Simulation summary

Compound  Space group  System  Functional  Remark  Result
α-cristobalite SiO2(101) at a single-silanol coverage of 4.9 groups/nm²  -  etch step (*O)SiF3 + H2(g) → *OH + SiHF3(g) (H2 breaking the last Si-O back bond; once the site has reacted with 2 HF), computational cell spanning 1.63 nm² in the surface plane  transition-state theory on HSE06-D3(BJ)//r²SCAN+rVV10 with a CCSD(T) cluster correction  r2SCAN+rVV10 missed its lab check on barriers  log10 of the reaction rate per free site in s⁻¹ from the gas phase at 1 Torr and 25 °C -41.4; log10 of the reaction rate per free site in s⁻¹ from the gas phase at 1 Torr and 250 °C -22.7; log10 of the reaction rate per free site in s⁻¹ from the gas phase at 1 Torr and 600 °C -12.8
H-passivated 4H-SiC(0001) with one H atom per top-layer Si  -  reaction Si-H* + aniline → Si-NHPh* + H2, cell footprint 0.98 nm²  r²SCAN+rVV10  this method missed its lab check on barriers; on the hexagonally stacked one of this polytype's two terraces  activation barrier relative to the adsorbed state 2.05 eV; apparent activation energy relative to the separated reactants 1.59 eV
SiHCl2/CoSi2(111) (Si termination, CH2CHCH2 precoverage 6.3 nm⁻²)  -  1.12 nm² of surface per periodic cell  rev-vdW-DF2  this method missed its lab check on clean surfaces; the surface itself rearranges; an adsorbed state may be short-lived; the search may have missed a lower arrangement of the layer; it binds differently on the clean surface  adsorption energy difference from the bare surface (positive if weaker) 2.18 eV
SiH3(NEt2) adsorbed on bare RuAl(110)  -  coverage 1.00 per nm², reacted: split into SiC4H11N (on Al and Ru) and 2 × H (on Ru), 2 Si-H bonds opened  r²SCAN+rVV10  this method missed its lab check; other products may be lower  reactive adsorption energy from the gas (negative if exothermic) -4.25 eV
SiH adsorbed on Si-terminated NiSi2(111)  -  -  RPBE//rev-vdW-DF2  the same calculation in rev-vdW-DF2 missed its lab check  formation energy (reference species: SiH4(g), H2(g)) 0.13 eV
HZO (HfZrO4)  #7  Hf vacancy, polar orthorhombic phase, Hf and Zr in alternate (001) planes, charge -3, spin 1/2, about C1 symmetry, nucleus: Hf with 7 O at 2.04 to 2.26 Å, 3.21 Å from the atom with the most spin  PBEsol on HSE06 geometries  this charge is never the stable one; the isotropic part lacks core polarization  ¹⁷⁷Hf Fermi contact hyperfine interaction -3.37 MHz; ¹⁷⁷Hf anisotropic hyperfine parameter b (A∥ = a + 2b) -0.14 MHz
IGZO (InGaZnO4)  #10  oxygen–gallium divacancy (V_O–V_Ga), cation-ordered structure, O site coordinated by 2 Ga + 2 Zn (mean distance 1.99 Å), total magnetic moment 1 μB for q = 0 and 0 μB for q = -1  HSE06 + one-dimensional multiphonon theory  the carrier changes its orbital on the way; from an extrapolated curve; near or past the s-wave limit, so it only shows fast capture; depends on where the coupling is taken; such values missed their lab check badly, and real capture can be far faster  σp (direct multiphonon, 300 K, q = -1) 1.3e-13 cm²; σp (direct multiphonon, 150 K, q = -1) 2.2e-13 cm²; σp (direct multiphonon, 450 K, q = -1) 9.2e-14 cm²; Cp (300 K, direct multiphonon capture, defect charge q = -1 before capture) 1e-06 cm³/s; Ea(σp) near 300 K, q = -1 before capture -0.02 eV
gas-phase ion-pair formation e⁻ + AlCl2(dmp) → AlCl2⁻ + dmp⁺ (rearranged) + e⁻  -  dmp: 3-dimethylaminopropyl  PBE0-D3(BJ)//ωB97X-D3(BJ)  not checked against measurements  0 K thermochemical threshold energy 7.41 eV
Si(001)-(2×1) surface terminated with hydrogen except at the reaction site  -  band of the C-Si stretch of SiH2 bonded to C and Cl (mixed with the skeletal bend at C bonded to four Si; one mode per cell) at the reacting site after the step SiH2Cl2(g) → SiH2Cl* + Cl* (at the two atoms of one dimer (bare Si and bare C)), cell covering 2.4 square nanometres  r²SCAN+rVV10  the product may have lower forms  average interatomic distance in the bonds that stretch 1.888 Å; axial component of the bond's Cartesian interatomic force constant 11.5 eV/Å²; contribution of the assigned motion to the band 57 %
the reaction NbCl5* → NbCl4* + Cl* on Si-terminated NbSi2(10-12)  -  -  harmonic transition-state theory on rev-vdW-DF2  this method missed its lab check on barriers; the surface itself rearranges; it probably has a faster way to split  lg(k_fwd/s⁻¹) at 200 °C 9.4; lg(k_fwd/s⁻¹) at 300 °C 10.0; lg(k_fwd/s⁻¹) at 400 °C 10.5; log10 of the reverse rate coefficient in s⁻¹ per surface site at 300 °C, for unit coverages of the reacting species 3.7; base-10 logarithm of the reactive sticking coefficient at 300 °C 0.0
outward hopping of atomic H at the Rh(110) facet  -  absorbed H (up to 2.15 Å deep) to adsorbed, each in its lowest-energy site, 1.6 atoms/nm²  BEEF-vdW on rescaled rev-vdW-DF2 geometries  -  overall ΔE‡ (no ZPE correction) 0.04 eV
gaseous WOBr⁻  -  triplet, anion of: bromooxotungsten  ωB97M-V//ωB97X-D3(BJ)  the singlet is spin-contaminated, so the true gap is probably about twice this; a ground state's spin is unsure  ΔE_elec(singlet − triplet) 0.36 eV
hafnium dioxide (HfO2)  -  O PKA, monoclinic baddeleyite, a < b < c, β = 99°, PKA coordinated by 4 Hf, 192-atom supercell at 0 K, recoil direction about 3° from [-100] and 43° from the direction to a bonded neighbor, impact parameter 1.2 Å to the O atom 2.2 Å ahead, single trajectory at a PKA energy of 20.6 eV  r²SCAN molecular dynamics  may be off, as a trajectory didn't conserve energy well  E_kin of the PKA at 2.88 fs 19.11 eV; E_kin of the PKA at 3.62 fs 18.15 eV; E_kin of the PKA at 5.99 fs 13.85 eV; E_kin of the PKA at 8.77 fs 9.61 eV; E_kin of the PKA at 13.15 fs 8.04 eV; E_kin of the PKA at 19.08 fs 6.31 eV
non-crystalline In–Ga–Zn oxide with [In]:[Ga]:[Zn] = 10:1:1  -  Zn atom (neighbours O at 1.87, 1.91, 1.96 and 2.12 Å; nearest metal In at 3.01 Å; 2.76 Å from the defect) at interstitial H (charge +1; as a hydroxyl; nearest metals In at 2.5 Å, In at 2.6 Å, Zn at 2.8 Å, In at 3.1 Å and Ga at 3.3 Å)  r2SCAN  such values missed their lab check; a learned potential made the glass; the sign means little, as η is near 1  ⁶⁷Zn NQCC (C_Q) 25.2 MHz; EFG asymmetry parameter η 0.93
CH3O* → HCHO* + H* on the Al-terminated Al3Ta(110) surface  -  -  harmonic transition-state theory on optB88-vdW//rev-vdW-DF2  the same calculation in rev-vdW-DF2 missed its lab check on barriers  lg(k_fwd/s⁻¹) at 200 °C -7.4; lg(k_fwd/s⁻¹) at 300 °C -4.0; lg(k_fwd/s⁻¹) at 400 °C -1.6; log10 of the reverse rate coefficient in s⁻¹ per surface site at 300 °C, for unit coverages of the reacting species 6.6
gas-phase dissociation TaCl4(OSiMe3) → TaCl3(OSiMe3) + Cl  -  -  PBE0-D3(BJ)//ωB97X-D3(BJ)  not checked against measurements  BDE(0 K) 4.00 eV